First-principles data

Calculations on the reaction In-O + CH3OH → In-OCH3 + H-O of one molecule with one In-O bond in amorphous In2O3 (at one 2.23 Å bond picked for a low transition state, with the attacked In bonded to 5 O, and the leaving O to 4 In at angles of 95°, 109° and 111° to the bond) with PBE0-D3(BJ) on r²SCAN+rVV10 geometries (remark: the same calculation in r2SCAN+rVV10 missed its lab check on reaction energies; a learned potential made the glass; other bonds change too; the search is unsure in glasses with a metal; the molecule falls apart with no barrier; includes a lasting rearrangement of the glass) yield an E(product) − E(empty glass) − E(free molecule) of 1.45 eV.

With binary-encounter-Bethe (BEB) theory on G0W0 levels//ωB97X-D3(BJ), we obtain for gaseous GeH2I (name: iodogermyl radical) (remark: not checked against measurements) a rate coefficient for ionization by electron impact (Maxwell–Boltzmann distribution, k_BT_e = 2 eV) of 6.2e-16 m³/s, a rate coefficient for ionization by electron impact (Maxwell–Boltzmann distribution, k_BT_e = 3 eV) of 4.2e-15 m³/s, a rate coefficient for ionization by electron impact (Maxwell–Boltzmann distribution, k_BT_e = 5 eV) of 2.3e-14 m³/s and a rate coefficient for ionization by electron impact (Maxwell–Boltzmann distribution, k_BT_e = 10 eV) of 9.6e-14 m³/s.

With LAK on r²SCAN geometries, we obtain for an In atom (bonded to 6 O; 3.92 Å from the defect) at an O vacancy holding two H (charge 0; as two H on metals; the missing O was bonded to 4 Zn; nearest metals Zn at 1.9 Å, Zn at 1.9 Å, Zn at 1.9 Å, Zn at 2.2 Å and Ga at 3.5 Å) in a-InGaZnO (In:Ga:Zn = 5:1:6) (remark: such values missed their lab check, which had only other elements; a learned potential made the glass; the sign means little, as η is near 1) a QCC C_Q for In-115 of 145 MHz.

Calculations on the decomposition of Ni(CO)4* to Ni(CO)3* + CO* on the (111) face of NiSi terminated by both nickel and silicon and carrying 7.8 Ni adatoms per square nanometer (supercell area of 1.16 nm²) with optB88-vdW//rev-vdW-DF2 (remark: the same calculation in rev-vdW-DF2 missed its lab check on clean surfaces' barriers; the saddle is mainly another motion than the bond's breaking; the clean surface's value is doubtful) yield a difference in gas-referenced transition-state energy between the covered and clean surfaces (covered − clean) of -1.71 eV.

With harmonic transition-state theory on r²SCAN+rVV10//rev-vdW-DF2, we obtain for Al(N(CH3)2)3* → Al(N(CH3)2)2* + N(CH3)2* on the Al-terminated (100) surface of RuAl with 11.2 F/nm² preadsorbed (supercell area of 1.61 nm²) (remark: the same calculation in rev-vdW-DF2 missed its lab check on clean surfaces' barriers; the barrier may be too high, as the path starts above the reactants' lowest state; the layer rearranges into a higher form than its reference, and a lower one may exist; the search may have missed a lower arrangement of the layer; any barrier to entering the layer is left out; may be too fast, as any rise to the separated fragments isn't counted) a decadic logarithm of the reactive sticking coefficient at 300 °C in the absence of blocking by the layer of 0.0.

Calculations on an O atom (bonded to 2 Ga and 1 Zn; 3.59 Å from the defect) at interstitial H (charge -1; as a hydroxyl; nearest metals In at 2.5 Å, In at 2.6 Å, Ga at 2.6 Å, In at 2.6 Å and In at 2.8 Å) in a-InGaZnO (In:Ga:Zn = 3:2:1) with HSE06 on r²SCAN geometries (remark: such values missed their lab check; a learned potential made the glass; it may ionize in a larger cell; metals trap two of the electrons, and in HSE06 such forms are almost never as stable as charge +1) yield an oxygen-17 quadrupolar coupling C_Q of 5.38 MHz.

Calculations on the reaction Ru(hfac)2(CO)2(g) + Al(CH3)3(g) → Ru(s) + Al(hfac)(CH3)2(g) + Hhfac(g) + 1/2 C2H4(g) + 2 CO(g) (Hhfac: hexafluoroacetylacetone (enol), hfac: hexafluoroacetylacetonate) with ωB97M-V with measured sublimation enthalpies (remark: this method missed its lab check) yield a reaction enthalpy ΔH at T = 298 K of -0.63 eV.

With optB86b-vdW on r²SCAN geometries, we obtain for W diffusion by exchange with a vacancy in Al3Ru2 (space group I4/mmm) (substitutional on the Ru site, paired with a Ru vacancy, chemical potentials limited by the elemental phases or spontaneous vacancy formation, competing compounds neglected) (remark: the same calculation in r2SCAN missed its lab check; an upper bound; diffusion in real samples may be far faster) an activation energy of diffusion with equilibrium vacancies, Ru-rich of 5.26 eV and an activation energy of diffusion with equilibrium vacancies, Al-rich of 3.59 eV.

With r²SCAN ΔSCF on r²SCAN+rVV10 geometries, we obtain for an O atom (in CHO2; bonded to C, and to Sn of the surface; one of 2 alike) of reacted HCOOH (split into CHO2 (on Sn) and H (on O)) on clean rutile SnO2(110) surface (coverage 0.78 × 10¹⁴ cm⁻²) (remark: its lab check passed, but had no case like this; other products may be lower) an EB(O 1s) (adsorbate-free surface E_vac = 0, calibrated to one experimental line) of 538.90 eV, a XPS chemical shift of O 1s from the substrate component of 1.97 eV, an initial-state contribution to the O 1s core-level shift relative to the substrate peak of 0.82 eV and an O 1s core-level shift from the substrate line (final-state part only) of 1.15 eV.

Calculations on the N_{O}–N_{O} pair in m-zirconia (charge +3, spin 1/2, on the O site with 3 Zr at a mean 2.09 Å and the O site with 3 Zr at a mean 2.09 Å, about C1 symmetry, nucleus: Zr with 5 O at 2.01 to 2.13 Å and 2 N at 2.30 to 2.36 Å, 2.3 Å from the atom with the most spin) with r²SCAN on HSE06 geometries yield a ⁹¹Zr quadrupole coupling constant CQ of 53.3 MHz and an integrated spin magnetization in the atom's Voronoi volume of 0.081 electrons.

With ωB97M-V//ωB97X-D3(BJ), we obtain for the gas-phase dissociation SbH2(NHtBu) → SbH2 + NHtBu (remark: not checked against measurements) a BDE at 0 K of 2.32 eV.

Calculations on the point defect Hg_{In} in zincblende indium phosphide (space group F-43m) (charge -1, atom: P with 3 In at 2.53 Å and 1 Hg at 2.54 Å, 2.5 Å from the defect) with r²SCAN yield a P Bader charge q (ground state) of -0.71 e and a P Bader charge variation ΔQ with respect to the perfect lattice of 0.11 e.

With PBEsol ΔSCF on r²SCAN+rVV10 geometries, we obtain for a C atom (bonded to H, 2 C and Hf; one of 5 alike) of intact adsorbed HfCp(NMe2)3 on bare Ge(100) p(2×2) surface with tilted dimers (coverage 0.78 × 10¹⁴ cm⁻²) (remark: its lab check passed, but had no case like this; partly dissociated, with a bond stretched by over 18%; less sure, as electrons probably drifted into a level that the hole pulls down) an EB(C 1s) (adsorbate-free surface E_vac = 0, calibrated to one experimental line) of 290.11 eV.

Calculations on the point defect Ta_{Ga} in cubic gallium arsenide (lowest-energy configuration for each charge state) with HSE06 yield a double donor level (2+/+) above Ev of 0.16 eV, a pressure coefficient of ε(+2/+1) − EV of -20 meV/GPa and a d[EC − ε(+2/+1)]/dP of 137 meV/GPa.

With rev-vdW-DF2, we obtain for RhCp(CO)2 adsorbed on Rh(100) (remark: an adsorbate's ring lies on the surface, and has nearly left its metal) a shortest Rh_ads–Rh_surf distance of 2.56 Å, a shortest C–Rh bond length between adsorbate and surface of 2.00 Å, a longest carbon-carbon bond length in the adsorbate of 1.48 Å, a longest Rh-C bond length in the adsorbate of 2.06 Å and a longest C-O bond length in the adsorbate of 1.20 Å.

With r²SCAN-D4/SMD//B3LYP-D4, we obtain for aqueous-phase Si–Br bond cleavage by H2O in a Si(SiH3)3–Br cluster representing silicon after halogen etching (1 additional explicit water molecule(s), neat water, associative pathway) (remark: this method missed its lab check) a G_rel of the reactant complex (RC) at 25 °C, with the infinitely separated reactants set to zero of 25.1 kJ/mol, a Gibbs free energy change at 25 °C from the separated reactants to transition state 1 (Si-O bond-forming step) of 26.8 kJ/mol, a Gibbs free energy of the intermediate (adduct) relative to the separated reactants at 25 °C of 24.5 kJ/mol and a Gibbs energy ΔG of the post-reactive complex relative to the reactants at infinite separation (25 °C) of 19.2 kJ/mol.